Computed values

Compound & Case & Method & Remark & Core-level W 4f7/2 binding energy (from the Fermi level, calibrated to one measured line) [eV] & Core-level W 4f7/2 binding-energy shift (relative to the substrate's own line) [eV] \\
\hline
clean W(110) & surface W atom (bonded to 10 W, and to C of the adsorbate; 0.1 Å above the adsorbate-free surface's top heavy atom) beside intact adsorbed MeCHO, θ = 0.88 nm⁻² & RPBE ΔSCF on r2SCAN+rVV10 geometries & its lab check passed, but had no case like this & 31.27 & -0.12 \\